{"formula": "one Ir atom on free-standing graphene with a divacancy whose 4 rim atoms are replaced by N", "xc": "r2SCAN+rVV10", "remark": "this method missed its lab check", "depth of the deepest binding site below the free-atom energy (positive if bound) [eV]": 8.57, "energy relative to bulk Ir at its deepest site [eV]": -0.99, "energy at the global minimum site vs. adatom on the pristine sheet [eV]": -7.38}
{"formula": "TiC(111) slab", "sg": "#225", "case": "17.5 Å slab, with a stepped cut in a cell of 6.12 × 6.12 Å at 60°, for the outermost C atom", "xc": "DFT-r2SCAN", "remark": "r2SCAN probably overstates the clean faces' magnetism", "net Bader charge [e]": -1.00, "d_min(C-C) [Å]": 1.347, "atomic moment μat [μB]": 0.01}
{"formula": "a-HfO2 (F coverage: 6.7 nm⁻²)", "case": "reaction aniline → NHPh* + H* (by N-H scission), in-plane cell area 1.19 nm², pressure of the gas 10 Pa", "xc": "transition-state theory on optB88-vdW//r2SCAN+rVV10", "remark": "r2SCAN+rVV10 missed its lab check on sticking probabilities; one patch of a glass that a learned potential made; the slab has a lower form; with estimated vibrations", "log10 of the back-reaction rate constant in s⁻¹ at 250 °C": 12.0}
{"formula": "gas-phase reaction NbCl5 + NH3 → NbCl4(NH2) + HCl", "xc": "PBE0-D3(BJ)", "remark": "not checked against measurements", "enthalpy change of the reaction at 298 K [kJ mol⁻¹]": 22.3, "ΔrS(298 K, 1 bar) [J/(mol K)]": 3}
{"formula": "InCl3 adsorbate on the clean (111) surface of copper", "case": "associative (non-dissociative) adsorption at 1.14 nm⁻²", "xc": "r2SCAN+rVV10", "remark": "at best metastable, as a reacted form is lower in r2SCAN+rVV10", "Bader net charge on the adsorbed molecule or its fragments [e]": -0.56, "adsorbate-induced work function change [eV]": 0.44}
{"formula": "bare NiAl(110)", "case": "surface Ni atom (bonded to 6 Al and 4 Ni, and to O of the adsorbate; 0.1 Å below the adsorbate-free surface's top heavy atom) beside reacted acetic acid (split into C2H3O (on Al and Ni) and OH (on Al and Ni)), coverage 1.08 per nm²", "xc": "r2SCAN on r2SCAN+rVV10 geometries", "remark": "other products may be lower", "Bader effective charge of nickel in the ground state [e]": -1.31, "Bader charge on Ni in the core-hole state, including the charge of the hole [e]": -0.57}
{"formula": "vacancy-compensated Ge-doped zinc-blende GaN (Ge on 12.5% and vacancies on 4.17% of cation sites)", "case": "fully relaxed, single Ga40Ge6N48 SQS", "xc": "r2SCAN+rVV10", "mean net Bader charge of Ga [e]": 1.66, "mean net Bader charge of Ge [e]": 2.07, "mean net Bader charge of N [e]": -1.64}
{"formula": "Re on Ru's site in amorphous Ru50Ta50", "case": "mean over sites", "xc": "DFT-r2SCAN", "remark": "a learned potential made the glass", "Bader charge of Re [e]": -0.69, "Bader region volume of the Re atom [Å3]": 17.7, "magnetic moment of Re [μB]": 0.0, "shortest Re–X distance (X = any atom) [Å]": 2.51}
{"formula": "bare Ir(111) surface", "case": "I atom (in HfI3; bonded to Hf, and to Ir of the surface; one of 3 alike) of reacted HfI4 (split into HfI3 (on Ir) and I (on Ir)), adsorption density 0.98 nm⁻²", "xc": "RPBE ΔSCF on r2SCAN+rVV10 geometries", "remark": "its lab check passed, but had no case like this; other products may be lower", "EB(I 3d5/2) (EF = 0, calibrated to one experimental line) [eV]": 619.47}
{"formula": "bixbyite In2O3", "sg": "#206", "case": "substitutional Ni on the In site (Ni_In), minimum-energy configuration at every charge state", "xc": "DFT-HSE06", "remark": "not checked against measurements", "ΔEf (q = +1, EF = E_VBM) at a hydrostatic volume change ΔV/V0 = -1.5% [meV]": -206, "ΔEf (q = +1, EF = E_VBM) at a hydrostatic volume change ΔV/V0 = +1.5% [meV]": 194, "change in defect formation energy at -2% biaxial strain in the (001) plane, most favorable orientation, charge state +1, Fermi level at the VBM [meV]": -249, "change in defect formation energy at +2% biaxial strain in the (001) plane, most favorable orientation, charge state +1, Fermi level at the VBM [meV]": 293, "formation enthalpy change of the defect in charge state +1 with uniaxial loading along [110] to -1% strain, preferred orientation, Fermi energy at the valence-band edge [meV]": -60, "formation enthalpy change of the defect in charge state +1 with uniaxial loading along [110] to +1% strain, preferred orientation, Fermi energy at the valence-band edge [meV]": 28}
{"formula": "monoclinic ZrO2", "case": "oxygen divacancy (V_O–V_O), minimum-energy configuration at every charge state", "xc": "DD-r2SCAN", "remark": "the supercell may bias an open shell's anisotropy; not checked against measurements", "rate of change of the formation energy with equibiaxial tensile strain in (001), charge +1, Fermi level at the top of the valence band [meV/%]": 43, "first derivative of the defect formation energy with respect to tensile strain, [100] uniaxial stress, q = +1, Fermi level pinned at the top of the valence band [meV/%]": 42}
{"formula": "the Σ13 (510)[001] symmetric tilt grain boundary in θ-CuAl2", "xc": "LAK + Landauer transport", "remark": "the same calculation in r2SCAN missed its lab check on pure metals' clean boundaries; may include another fault beside the boundary; a lower structure may exist", "RA product [fΩ m²]": 0.771, "mean electron reflectance [%]": 41.4, "G/A (Landauer) [×10¹⁵ S/m²]": 0.5375}
{"formula": "reaction Rh(acac)* → Rh* + acac* on Rh(211)", "case": "acac: acetylacetonate", "xc": "rev-vdW-DF2", "Rh-O bond length in the transition state (breaking bond) [Å]": 2.38, "ν‡ (magnitude of the imaginary frequency, fixed slab) [cm⁻¹]": 75, "net Bader charge on the adsorbate in the activated complex [e]": -0.50, "zero-point vibrational energy correction to the forward reaction barrier [eV]": -0.06}
{"formula": "gaseous BaF2", "case": "name: barium difluoride", "xc": "binary-encounter-Bethe (BEB) theory on Hartree-Fock orbitals with an ωB97M-V threshold", "remark": "not checked against measurements; too low, as an outer core shell is left out", "total cross section for ionization by electron impact at 100 eV [Å²]": 5.91, "total cross section for ionization by electron impact at 200 eV [Å²]": 5.08, "total cross section for ionization by electron impact at 500 eV [Å²]": 3.20, "total cross section for ionization by electron impact at 1000 eV [Å²]": 2.00}
{"formula": "Al at the coherent interface of Cu(111) with two sheets of h-BN", "case": "one solute atom per 0.66 nm², matched at 1:1 surface cells, rotated by 0°, BN strained by 0.7% and 0.7%", "xc": "r2SCAN+rVV10", "remark": "the same calculation in r2SCAN missed its lab check; an idealized interface, with no sites tried inside the BN; may not be fully relaxed; includes a transfer of charge that parted faces wouldn't have", "effect of solute on work of separation, per solute atom, Rice-Wang (positive = cohesion-enhancing, negative = embrittling), BN-side fracture surface carrying the solute [eV]": 4.21, "ΔW_sep (solute on the BN fracture surface) [J/m^2]": 1.02}
{"formula": "neutral complex [Cu(CHN4)(H2O)2] in water", "case": "T-shaped, singlet, ligand bound by 1 ring N; ligand, in any protonation state: tetrazolate", "xc": "B3LYP-D4/C-PCM with no outer waters", "remark": "a structure keeps a stray imaginary mode", "length of the bond between Cu and the ring N of the ligand [Å]": 1.898, "shortest Cu–O(water) distance [Å]": 1.943, "longest Cu–OH2 bond length [Å]": 2.545}
{"formula": "SiC", "sg": "#216", "case": "brittle cleavage parallel to the (110) crystallographic plane, cleaved between atomic layers 1.54 Å apart, each surface terminated by both Si and C", "xc": "r2SCAN+rVV10 on r2SCAN geometries", "remark": "not checked against measurements", "relaxed W_sep (1×1 cell, total for the two surfaces) [J/m^2]": 6.87, "sum of the unrelaxed surface energies of the two cleavage faces (γ1 + γ2) [J/m^2]": 8.57, "rigid-block cohesive strength estimated at the separation of maximum traction in r2SCAN [GPa]": 58.6}
{"formula": "stack of α-In2Se3-type Ga2Se3 (fourfold side up), α-In2Se3-type Ga2Se3 (fourfold side down) and α-In2Se3-type Ga2Se3 (fourfold side down) (bottom to top) in AcBbA BcCaB CaAbC stacking", "case": "stacking listed bottom to top, anions in uppercase", "xc": "rev-vdW-DF2", "remark": "not checked against measurements; rough, as the gap is nearly or fully closed", "out-of-plane distance between the interfacial atomic planes of layers 1 and 2 from the bottom [Å]": 3.217, "out-of-plane distance between the interfacial atomic planes of layers 2 and 3 from the bottom [Å]": 3.104}
{"formula": "defective SrTiO3 in the perovskite structure with 1 O vacancy and 2 Ti-site Y per 8 f.u.", "case": "zero-stress geometry in P1, lowest-energy atomic arrangement found, axes chosen so that apc ≤ bpc ≤ cpc", "xc": "DFT-PBEsol", "remark": "not checked against measurements; the cell is polar, so this may be a frozen ferroelectric's response; omits the quantum motion that keeps real SrTiO3 non-polar; includes local shifts around the defects", "P_ion (formal charges) [μC/cm2]": 14.6}
{"formula": "ordered Hf0.5Zr0.5O2", "sg": "#65", "case": "substitutional Co on the Zr site (Co_Zr)", "xc": "r2SCAN with HSE06 band edges", "remark": "this method missed its lab check on levels", "zero-phonon line (ZPL) for electron capture at q = -1 [eV]": 3.22, "Franck–Condon relaxation energy on electron trapping by the -1 charge state [eV]": 0.97, "mean phonon energy ħω for electron capture at q = -1 [meV]": 68, "lower limit of the Huang-Rhys parameter for electron capture at q = -1": 14.3, "classical electron capture barrier ΔEb (initial charge -1) [eV]": 1.30, "emission bandwidth at room temperature for electron capture by a center of charge -1 [eV]": 0.65}
{"formula": "gas-phase ion-pair formation e⁻ + Ge(SMe)4 → Ge(SMe)3⁺ + SMe⁻ + e⁻", "xc": "ωB97M-V//ωB97X-D3(BJ)", "remark": "not checked against measurements", "thermochemical threshold at 0 K [eV]": 7.57}
{"formula": "Nb-substituted 2H-MoSe2 (P63/mmc, 2% of Mo replaced, N_Nb = 3.2×10²⁰ cm⁻³)", "case": "layered bulk crystal, periodic neutral dopants, pristine r2SCAN+rVV10 cell, no SOC", "xc": "LAK on r2SCAN+rVV10 geometries", "remark": "not checked against measurements", "number of free holes per dopant atom": 1}
{"formula": "one scandium atom on a free-standing, defect-free hexagonal BN monolayer", "case": "as-landed position, N_sheet = 72 with PBC", "xc": "HSE06+rVV10 on r2SCAN+rVV10 geometries", "highest occupied level relative to vacuum on the atom side [eV]": -3.42, "LUMO level, with the atom-side vacuum level as zero [eV]": -1.80}
{"formula": "hexagonal BN", "case": "substitutional Ca on the B site (Ca_B)", "xc": "DFT-HSE06", "remark": "not checked against measurements", "zero-phonon line (ZPL) for electron capture at q = 0 [eV]": 3.22, "Franck–Condon relaxation energy on electron trapping by the 0 charge state [eV]": 0.69, "mean phonon energy ħω for electron capture at q = 0 [meV]": 122, "classical electron capture barrier ΔEb (initial charge 0) [eV]": 2.32, "emission maximum assuming radiative electron capture by a center of charge 0 [eV]": 2.53, "emission bandwidth at room temperature for electron capture by a center of charge 0 [eV]": 0.69}